DFT results

Crystal	Symmetry	System	Functional	Result	measured
InAlPAs	P3m1	(11-20) surface, 6.2 Å film	HSE06@PBE	IP 5.72 eV	-
CdZn$_2$SSe$_2$	Cm	-	GGA-PBE	V/N 24.1 A^3/atom	-
Al$_2$PSb (11$\bar{2}$0) surface	P3m1	8.2 Å thin film	HSEsol	calculated smallest valence-to-conduction band gap at the same k-point 1.837 eV	-
PdSi	P2$_1$3	-	GGA-PBE	enthalpy of formation -0.36 eV/atom	PdSi (Pnma): formation enthalpy = -57.8 kJ/mol
TiSi	Cmmm	(010) surface, 10.3 Å film	r²SCAN	surface energy per unit area 1.19 J/m²	-
HfTi2N3	P-3m1	Zr substituting for Hf, 1 in 4	r²SCAN	DOS near E$_F$ (about ±0.4 eV) 0.364 states/eV per atom	-
NiAl	-	(110)-oriented film, about 8 Å thick, with silicon in place of the outermost aluminum	GGA-PBEsol	vacuum work function 5.04 eV	-
Hf$_3$CN$_2$	P6$_3$22	-	GGA-PBEsol	frequency of the lowest Γ-point optical mode (negative values denote imaginary frequencies) 129.7 cm-1	-